| formula | space group | theory | permittivity at 633 nm (ε1) | permittivity at 633 nm (ε2) |
|---|---|---|---|---|
| intermetallic TiRhGa2 | Cmcm | r²SCAN | 0.56 | 20 |
| Hf4C2SeS | P-6m2 | r²SCAN | -3.2 | 13 |
| intermetallic Ca2Mg3Pt2In | Cm | r²SCAN | -9.7 | 11 |
| intermetallic MnRh5Al4 | P4/mmm | r²SCAN | 0.79 | 20 |
| intermetallic Cu15Zn | P4/mmm | r²SCAN | -11 | 7.2 |
| intermetallic Zr4Ir | I4/m | r²SCAN | -4.5 | 23 |
| intermetallic SrPtAl | P2_13 | r²SCAN | 0.77 | 12 |
| intermetallic PdCu2Au | Fm-3m | r²SCAN | -9.8 | 15 |